DFT results

Task: estimate the ωB97M-V//r²SCAN+rVV10 result for RuCp2 adsorbed on bare AlN(10-10) (associative (non-dissociative) adsorption at 1.08 nm⁻²) (remark: not checked against measurements; partly dissociated, with a bond stretched by over 18%).
Answer: E_ad (negative values indicate attraction to the surface) -1.41 eV